Simulation summary

- cubic F3 Sc1 (No. 221), Sc self-interstitial: HSE06 trap level Et − Ev (2+/3+) 5.96 eV, trap depth Ec − Et (2+/3+) 2.83 eV
- cubic Te1 Zn1 (No. 216), pair made of Al at the Zn position and N at the Te position: HSE06 pairing energy for Al_Zn• + N_Te′ → (Al_Zn–N_Te)× (> 0 is attractive) 0.89 eV